Simulation summary

Within PBEsol, Cu at the (221)[1-10] Σ9 STGB of bcc Mo (boundary loaded with 1.12 solute atoms per nm²) (remark: the same calculation in r2SCAN missed its lab check) is found to have a lowest segregation energy E_seg,min with respect to the most stable solute site in bulk Mo (negative if bound) of -1.37 eV.